First-principles data

r²SCAN+rVV10 predicts that MgZn5S2Te4 (Cm, no. 8) has an energy of mixing from Zn3STe2 and Mg3STe2 in the Imm2 structure of -7.516 meV/atom.